Computed values

Q: What does PBE give for a sheet of SnS?
A: The electron band mass is 0.20 m₀.

Task: estimate the r2SCAN+rVV10 result for 2H-tungsten ditelluride in P6_3/mmc.
Answer: electron band mass 0.47 m₀